B2 CoAl [Pm-3m], (110) surface, 12.1 Å film
functional: EAM (force field)
surface energy: 1.11 J/m2

low quartz (SiO2), (0001) slab, thickness t = 5.5 Å
functional: DFT (LDA)
ionization potential: 8.60 eV
experiment: SiO2 (amorphous): ionisation energy = 9.4 eV

InGaPAs (11-20) surface [R3m, rhombohedral], thickness t = 6.2 Å
functional: DFT-PBE
ionization potential: 5.12 eV

Hf2CN [R-3m], Mo substituting for Hf (next to 3 C and 3 N), under -0.5% of biaxial strain in the (0001) plane ({111} on the underlying cubic axes), 1 in 16
functional: DFT-PBEsol
substitution energy: 2.60 eV

ZnInAlO4 (11-20) surface [R3m, rhombohedral], thickness t = 8.2 Å
functional: DFT-PBEsol
ionization potential: 6.03 eV

NaPt2Se3 [P63mc, hexagonal], neutral Pt monovacancy (4-fold site), 24-atom simulation cell, with respect to the elemental phases
functional: revTPSS
remark: doubtful: it includes the strain energy of another functional's geometry
formation energy: 1.40 eV

ZnGePAs [R3m, rhombohedral], Al on the Zn site, 25% Al doping
functional: revPBE
density of states within about 0.4 eV of the Fermi level: 0.227 states/eV per atom

theta-Al2O3 (100) surface [C2/m, monoclinic], thickness t = 11.5 Å
functional: hybrid DFT (HSE06)
electron affinity: 2.10 eV
experiment: Al2O3 (phase not stated): electron affinity = 1.35 eV

ordered Sc0.8In0.2N [I4/m, tetragonal]
functional: DFT-PBE
remark: without LO-TO splitting
highest zone-center phonon: 534 cm-1

alpha-HgI2 [P42/nmc], sheet, 1 layer
functional: PBE+D3(BJ)
calculated smallest direct gap: 1.926 eV
experiment: bulk HgI2 (tetragonal, P42/nmc): band gap = 2.13 eV (298 K)

Al2Ga2Te2SeS [P3m1, trigonal]
functional: PBE+D3(BJ)
density: 4.367 g/cm³
mean distance to the nearest neighbour: 2.514 Å
lattice constant a: 3.880 Å
lattice constant c: 16.32 Å
mean distance from Ga to its 4 nearest neighbours: 2.484 Å
mean distance from Al to its 4 nearest neighbours: 2.588 Å

HfZrS2Se2 [P2/m], sheet, 1 layer
functional: PBE0@PBE
ionization potential: 6.61 eV